Simulation summary

DFT (PBEsol) gives the band of the bend of OH bonded to Hf and Si (the lower in wavenumber of 2 such; one mode per cell) at the reacting site after the step (O)2HfCl2* + H2O → (O)2HfCl(OH)* + HCl (earlier: HfCl4 binds at O-H and loses Cl as HCl, then the grafted group loses Cl as HCl to another O-H) on amorphous SiO₂ surface model (OH coverage = 4.1 nm⁻²) (lateral cell size 1.5 nm²) (remark: such values missed their lab check in r2SCAN+rVV10; one small patch, and a learned potential made the glass; the product may have lower forms; less sure, as it couples to atoms that were held) a vibrational frequency in the harmonic approximation of 524 cm⁻¹.